{"formula": "Ca4Mn4Sn3Sb", "sg": "P4mm", "xc": "r2SCAN meta-GGA", "density [g/cm³]": 4.76, "energy above competing phases [meV/atom]": 38, "cohesive energy [eV/atom]": 3.37, "states at Fermi level [per eV per atom]": 0.53}
{"formula": "chalcopyrite ZnSnN2", "sg": "I-42d", "xc": "r2SCAN meta-GGA", "density [g/cm³]": 6.52, "energy above competing phases [meV/atom]": 7, "cohesive energy [eV/atom]": 3.63}
{"formula": "monoclinic GeTeO5", "sg": "C2/c", "xc": "r2SCAN meta-GGA", "density [g/cm³]": 5.07, "energy above competing phases [meV/atom]": 34, "cohesive energy [eV/atom]": 4.19}
{"formula": "VO2F", "sg": "Cmcm", "xc": "r2SCAN+U", "density [g/cm³]": 3.06, "energy above competing phases [meV/atom]": 73}
{"formula": "orthorhombic disodium trisulfide", "sg": "Imm2", "xc": "r2SCAN+rVV10", "density [g/cm³]": 2.02, "cohesive energy [eV/atom]": 3.09}
{"formula": "Bi(IO3)(SO4)", "sg": "P21/c", "xc": "r2SCAN+rVV10", "density [g/cm³]": 6.00, "energy above competing phases [meV/atom]": 17, "cohesive energy [eV/atom]": 3.82}
{"formula": "monoclinic Pt5SbSe3", "sg": "Pc", "xc": "r2SCAN meta-GGA", "density [g/cm³]": 12.65, "energy above competing phases [meV/atom]": 20, "cohesive energy [eV/atom]": 4.65, "states at Fermi level [per eV per atom]": 0.34}
{"formula": "rhombohedral barium silicofluoride", "sg": "R-3m", "xc": "r2SCAN meta-GGA", "density [g/cm³]": 4.44, "cohesive energy [eV/atom]": 5.34, "experiment": "density = 4.279 g/cm³"}